1. Sn4Ta4TeSe3 (I4mm): r2SCAN+D3(BJ) cell parameter a 5.346 angstrom, lattice parameter c 19.36 angstrom, mass density 9.383 g/cm³, mean distance to the closest neighbouring atom 2.779 angstrom, shortest center-to-vertex distance in the Ta coordination polyhedron 2.695 angstrom, distance from Ta to its farthest first-shell neighbor 3.216 angstrom